Computed values

| Crystal | Case | Theory | Remark | Result |
|---|---|---|---|---|
| slab model of the monoclinic HfO2 (111) surface (P21/c, free-standing, 5 cation layers) | with 4 × (O replaced by 2 F) on each face per 49 Å² cell | one-shot HSE06 on r2SCAN+rVV10 orbitals and geometries | not checked against measurements | surface energy (mean of both faces, relative to the crystal and free HF and H2O at 0 K) -0.7 J/m2; energy relative to the bulk monoclinic (P21/c) phase and free HF and H2O at 0 K -203.7 meV per cation; energy change from the bare film (per O replaced by 2 F, taking up HF and giving off H2O, negative if favorable) -1.533 eV; change in ionisation energy from the bare film (from the bulk band edge, mean of both faces) 2.60 eV |
| slab model of the monoclinic ZrO2 (100) surface (P21/c, free-standing, 6 cation layers) | 1×2 cell, bare | r2SCAN+rVV10 | not checked against measurements | surface energy (mean of both faces) 2.0 J/m2; energy relative to the bulk monoclinic (P21/c) phase 562.1 meV per cation; magnitude of the difference between its faces' vacuum levels 0.00 eV |
| unsupported 6-cation-layer (011) slab cleaved from ferroelectric o-Hf0.5Zr0.5O2 (Pca21) | polar axis c, Hf and Zr in alternate planes, with 3 H2O taken up on each face and 1 × (H⁺ taken off on the positive face and H⁺ added on the negative face) per 37 Å² cell | r2SCAN on r2SCAN+rVV10 geometries | not checked against measurements | surface energy (mean of both faces, relative to the crystal and free H2O at 0 K) -0.2 J/m2; energy relative to the bulk monoclinic (P21/c) phase and free H2O at 0 K -7.8 meV per cation; energy of the crystal that it was cut from relative to the bulk monoclinic (P21/c) phase 54.6 meV per cation; energy change from the bare film (per cell, taking up H2O, negative if favorable) -9.449 eV |